Computed values

Formula, Space group, Case, Method, Remark, Result
LaCrAs2 (11-20) surface, R-3m, 6.0 Å thin film, HSEsol, -, average DOS within approximately ±0.2 eV of the Fermi level 0.252 states/eV per atom; spin polarization P close to the Fermi level 39.81 %; highest spin moment of any atom 3.634 μ_B
HfMoSn2Se8, C2/m, "2D sheet, N = 2 layers", DFT (PBEsol), not the ground state, total magnetic moment per atom 0.00 Bohr magnetons per atom
CoPdAu2Sn4 (010) surface, C2/m, 8.3 Å thin film, r2SCAN meta-GGA, -, average distance from each atom to its closest neighbor 2.596 Å; film thickness t from the outermost nuclear positions 6.301 Å; minimum distance between any two atoms 2.503 Å
CaMgCu (100) surface, Pbcm, 17.1 Å thin film, DFT (PBEsol), -, average distance from each atom to its closest neighbor 2.813 Å; film thickness t from the outermost nuclear positions 15.27 Å; minimum distance between any two atoms 2.705 Å
Hf2NbVN4, P3m1, "substitutional C impurity at the N site (next to 3 Nb and 3 V), site fraction 1/16", r2SCAN meta-GGA, -, "cell parameter a 3.022 Å; unit-cell parameter c 10.75 Å; doped-site bond distance d_avg, averaged over the 6 nearest neighbours 2.175 Å; relative variation of the volume per atom 0.220 %"
LaPtGe3, I4mm, "substitutional Hf impurity at the La site, site fraction 1/5", r2SCAN meta-GGA, -, average DOS within approximately ±0.4 eV of the Fermi level 0.286 states/eV per atom
TaNbMo2, P4/mmm, "substitutional Zr impurity at the Ta site, site fraction 1/8", HSE06 hybrid DFT, -, substitution energy E_sub 0.86 eV
NbS, P-6m2, "Fe substituting for Nb, 12.5% Fe", DFT (PBEsol), -, average DOS within approximately ±0.4 eV of the Fermi level 0.605 states/eV per atom; spin polarization P close to the Fermi level -8.98 %; total spin magnetic moment of the cell 1.668 μ_B; highest spin moment of any atom 1.723 μ_B
Pt6Cu5Sb (001) surface, Immm, 17.8 Å thin film, DFT (PBEsol), -, workfunction 5.22 eV
HgZn4S3Te2, Cm, "neutral S vacancy (site 2 of 3), 30-atom cell", HSE06 hybrid DFT, -, computed width of the largest electronic gap close to EF 1.684 eV; computed energy gap between occupied and unoccupied states 1.684 eV
Ta2MoFe, Fm-3m, -, r2SCAN+rVV10, -, average DOS within approximately ±0.2 eV of the Fermi level 0.326 states/eV per atom
Sc5SiSe4, I4/m, -, PET-OMAD-S (machine-learned potential), -, lowest zone-center optical phonon frequency (negative if imaginary) 92.74 cm^-1